[HSE06 on r2SCAN geometries] non-crystalline InGaZnO4 formed by cooling at 3 kelvin per picosecond, Zn atom (bonded to 4 O; 3.35 Å from the defect) at an O vacancy holding one H (charge -1; as H on metal; the missing O was bonded to 3 Ga; nearest metals Ga at 1.9 Å, Ga at 2.4 Å, Ga at 2.5 Å, Ga at 2.7 Å and Zn at 3.4 Å) (remark: such values missed their lab check; a learned potential made the glass; it may ionize in a larger cell; metals trap two of the electrons, and in HSE06 such forms are almost never as stable as charge +1): C_Q (e²qQ/h) of ⁶⁷Zn = 15.8 MHz